Hf4Pd2Ag5Au in I4mm | optPBE-vdW | formation energy per atom: -0.33 eV/atom
Pd₄Au in Immm | SevenNet-0 (machine-learned potential) | formation energy per atom: -0.04 eV/atom
Mg2Ge2P3Sb in C2 | DFT-HSE06 | formation energy per atom: -0.29 eV/atom
V₂Ni₁₀AsP in I4/mmm | DFT-PBEsol | formation energy per atom: -0.26 eV/atom
BaSrSnBiO₆ in F4̄3m | TPSS | formation energy per atom: -2.03 eV/atom
Al2GeTe in I-42d | DFT-PBEsol | formation energy per atom: -0.15 eV/atom
Ti₅WRu₄ in P4/mmm | r2SCAN+SOC (remark: doubtful: it includes the strain energy of another functional's geometry) | formation energy per atom: -0.66 eV/atom
NiV₂S₄ in C2/m | DFT (LDA) (remark: doubtful: it includes the strain energy of another functional's geometry) | formation energy per atom: -1.06 eV/atom
BeCd₃Te₄ in P4̄3m | DFT-HSE06 | formation energy per atom: -0.53 eV/atom
Y₃ZnGa₂ in P4/mmm | DFT-PBEsol | formation energy per atom: -0.56 eV/atom
Hf2Zr2TiSe10 in Cm, sheet, 1 layer | r2SCAN+D3(BJ) | formation energy per atom: -1.41 eV/atom
Y₃Pt₂PdIn₂Sn in Amm2 | DFT-PBEsol | formation energy per atom: -1.04 eV/atom
Ti₂TaZn in P4/mmm | DFT-r2SCAN | formation energy per atom: -0.08 eV/atom
TiRuRhIn in F4̄3m | SevenNet-0 (machine-learned potential) | formation energy per atom: -0.58 eV/atom
IrNi₅ in Amm2 | DFT-PBEsol | formation energy per atom: 0.05 eV/atom
RbSb₂ in C2/m | DFT (LDA) (remark: doubtful: it includes the strain energy of another functional's geometry) | formation energy per atom: -0.29 eV/atom
ScTi₃ in Cmcm | MACE-MPA-0 (machine-learned potential) | formation energy per atom: 0.06 eV/atom
Cs₂WOBr₂Cl₃ in Fmm2 | DFT-r2SCAN | formation energy per atom: -1.75 eV/atom
Hg3BiI3 in Pm | DFT-r2SCAN | formation energy per atom: -0.32 eV/atom
Zn₄SSe₂Te in R3m | DFT-PBEsol | formation energy per atom: -0.60 eV/atom
Pt₂Au in I4/mmm | r2SCAN+SOC (remark: doubtful: it includes the strain energy of another functional's geometry) | formation energy per atom: 0.05 eV/atom
InAl2Se3 in C2/m | DFT-PBEsol (remark: doubtful: it includes the strain energy of another functional's geometry) | formation energy per atom: -0.59 eV/atom
Ti5Ru6Sb in Immm | DFT-r2SCAN | formation energy per atom: -0.75 eV/atom
Mg₆Y₂Zr in P6/mmm | DFT-r2SCAN | formation energy per atom: -0.01 eV/atom
HfNi4P2 in P42/mnm | DFT-PBEsol | formation energy per atom: -0.86 eV/atom
Zn₅S₂SeTe₂ in Cm | DFT-HSE06 | formation energy per atom: -0.77 eV/atom
Ba₂MgSn₆ in P3̄m1 | DFT-HSE06 (remark: doubtful: it includes the strain energy of another functional's geometry) | formation energy per atom: -0.45 eV/atom
MgLi₂SiS₄ in I4̄2m | optB88-vdW | formation energy per atom: -1.43 eV/atom
ZrTa₂C₃ in C2/c | DFT-HSE06 (remark: doubtful: it includes the strain energy of another functional's geometry) | formation energy per atom: -0.87 eV/atom
InGa₄Te₇ in Pmn2₁ | DFT (LDA) | formation energy per atom: -0.23 eV/atom
Na₂CdSiSe₂S₂ in C2 | DFT-PBEsol | formation energy per atom: -0.84 eV/atom
Ru4Ir3RhCo2 in C2 | PET-OMat-S (machine-learned potential) | formation energy per atom: 0.05 eV/atom